Calculated properties

[r2SCAN] rhombohedral Li3V5O8 (lithium vanadium oxide) (space group R-3m): volume per atom = 8.9 Å3/atom